Computed values

Compound & Space group & Case & Method & Remark & Result \\
\hline
an extra W atom in amorphous GeS2 & - & charge +1, mean over cells' lowest sites & DFT-r2SCAN & a learned potential made the glass; charge or spin leaves the guest in some cells; the guest binds to a flaw of the glass in some cells; an electronic state is unsure & net Bader charge of W 1.77 e; total magnetic moment 1 μ_B \\
bixbyite In$_2$O$_3$ & Ia$\bar{3}$ & $\mathrm{Te_{O}}$, net spin 1 μB at charge +5 and 0 μB at charge +4 & DD-r2SCAN & one charge is never the lowest (negative U); it has rearranged away from the named sites; an unsure charge correction; such values missed their lab check & full width at half maximum of the emission band at 0 K for electron capture at charge +5 0.46 eV \\
β-Si$_3$N$_4$ & P6$_3$/m & $\mathrm{Al_{Si}}$–$\mathrm{Al_{Si}}$ complex, in its lowest form at each charge & DFT-HSE06 & not checked against measurements & hydrostatic strain-induced shift in formation energy for charge state q = 0 at ΔV/V = -1.5% 158 meV; hydrostatic strain-induced shift in formation energy for charge state q = 0 at ΔV/V = +1.5% -165 meV; change in defect formation energy at -2% biaxial strain in the (001) plane for charge state 0 538 meV; change in defect formation energy at +2% biaxial strain in the (001) plane for charge state 0 -669 meV; change in defect formation energy at -1% strain under uniaxial stress along [100] for charge state 0, most favorable orientation 64 meV; change in defect formation energy at +1% strain under uniaxial stress along [100] for charge state 0, most favorable orientation -118 meV \\
In$_2$O$_3$:Lu (Ia-3, [Lu] = 4.8×10²⁰ cm⁻³, 1.56% of In sites) & - & periodic array of neutral dopants, site beside 6 O, at the undoped r2SCAN lattice, site symmetry 2, no spin-orbit coupling & DFT-r2SCAN & not checked against measurements; another form is close in energy, and other methods may prefer it & host-band free-carrier density normalised to the dopant density 0.00 \\
SiGe oxide etching by HF$_2$⁻(aq) (cluster Ge(OH)F$_2$-OSiH$_3$, Ge-O bond broken) & - & 3 further explicit waters, etchant at 1 mol/L, associative path & ωB97M-V/SMD//B3LYP-D4 & this method missed its lab check & ΔE(IM3, adduct) relative to separated reactants -125.5 kJ/mol; TS4 electronic energy relative to infinitely separated reactants (Ge-O bond scission) -95.3 kJ/mol; electronic energy of the exit-channel complex relative to the separated-reactant asymptote -132.2 kJ/mol \\
aqueous cleavage of the Si-O bond of SiF-O at a corner of the cube Si8O12, whose other corners bear H (a cluster model of SiO2) by water (helped by H3PO4) & - & 3 further explicit waters, etchant at 1 mol/L, associative path & PBE0-D3(BJ)/SMD//B3LYP-D4 & this method missed its lab check; the change with temperature is unreliable & log₁₀(k$_{TST}$/s⁻¹) per bond (80 °C, [etchant] = 1 M) 0.4; log₁₀(k$_{TST}$/s⁻¹) per bond (160 °C, [etchant] = 1 M) 0.6 \\
monoclinic ZrO$_2$($\bar{1}$11) hydroxylated to 4.5 bridged OH groups/nm² & - & surface Zr atom (bonded to 6 O, and to N of the adsorbate; 1.1 Å below the adsorbate-free surface's top heavy atom) beside intact adsorbed Hf(NMe2)4, coverage 0.75 per nm² & PBEsol ΔSCF on r2SCAN+rVV10 geometries & its lab check passed, but had no case like this; its calibration, in a metal, may not carry over; a bond of the surface opens; less sure for a transition metal in a compound & Zr 3d5/2 binding energy (referenced to the vacuum level of the adsorbate-free surface, calibrated to one measured line) 185.99 eV \\
a-In–Ga–Zn–O with cation ratio In:Ga:Zn = 2:3:1 & - & O atom (bonded to 3 Ga; 2.92 Å from the defect) at an O vacancy (charge 0; the missing O was bonded to 2 In and 1 Ga; nearest metals Ga at 1.5 Å, In at 2.4 Å, In at 2.5 Å, Zn at 2.9 Å and Ga at 2.9 Å) & DFT-r2SCAN & such values missed their lab check; a learned potential made the glass & ¹⁷O quadrupolar coupling constant C_Q 5.21 MHz; EFG asymmetry parameter η 0.20 \\
a-In–Ga–Zn–O with cation ratio In:Ga:Zn = 1:2:1 & - & O atom (neighbours Ga at 1.92 Å (which has 4 O), In at 2.23 Å (4 O), In at 2.23 Å (6 O); 3.18 Å from the defect) at an O vacancy with one H 3.8 Å away (charge 0; as H on metal; the missing O was bonded to 1 In and 2 Ga; the metals nearest to the vacant site are In at 1.5 Å, Ga at 1.8 Å, Zn at 2.3 Å, Ga at 2.8 Å and Zn at 3.7 Å) & LAK on r2SCAN geometries & a learned potential made the glass; this form is never the stable one in HSE06 & atomic s spin population ρ$_s$ in the PAW sphere 0.005 electrons; p-projected spin density integrated over the atomic PAW sphere 0.086 electrons \\
zinc-blende BN & - & $\mathrm{N_{i}}$, net spin 1 μB at charge 0 and 0 μB at charge -1 & HISS & such values missed their lab check & E$_{em}$^vert (e⁻ capture, initial q = 0) 2.17 eV; optical ionization energy (vertical) for electron detrapping from charge -1 3.61 eV; vertical photoluminescence energy for hole capture at charge -1 3.05 eV; vertical photoionization energy for hole emission from charge state 0 4.49 eV \\
4H-SiC & - & $\mathrm{Pd_{Si}}$, 4H polytype, charge +1, spin 1/2, on the hexagonal site of Si, about C3v symmetry, nucleus: C with 4 Si at 1.88 to 1.89 Å, 6.36 Å from the atom with the most spin, mean of 3 alike & DFT-HSE06 & - & principal ¹³C hyperfine coupling constant of smallest magnitude 6.49 MHz; principal ¹³C hyperfine coupling constant of intermediate magnitude 6.55 MHz; principal ¹³C hyperfine coupling constant of largest magnitude 10.4 MHz; core contribution to A$_{iso}$(¹³C) -1.20 MHz \\
amorphous Ga-Zn oxide (Ga:Zn = 2:1) & - & Zn atom (neighbours O at 1.99, 2.02 and 2.04 Å; H at 1.71 Å; nearest metal Zn at 2.90 Å; 1.71 Å from the defect) at an O vacancy with one H 3.0 Å away (charge 0; as H on metal; the missing O was bonded to 2 Ga and 2 Zn; the metals nearest to the vacant site are Ga at 1.9 Å, Zn at 2.1 Å, Ga at 2.1 Å, Zn at 3.2 Å and Ga at 3.2 Å) & LAK on r2SCAN geometries & a learned potential made the glass; this form is never the stable one in HSE06 & atomic s spin population ρ$_s$ in the PAW sphere 0.010 electrons; p-projected spin density integrated over the atomic PAW sphere 0.011 electrons; d contribution to the atomic spin moment inside the PAW sphere 0.005 electrons \\